First-principles data

Compound & Functional & Remark & Sb_Ru–V_Ru pair migration barrier [eV] \\
\hline
intragranular diffusion of Sb in bulk Ru & DFT (r2SCAN) & this method missed its lab check & 2.58 \\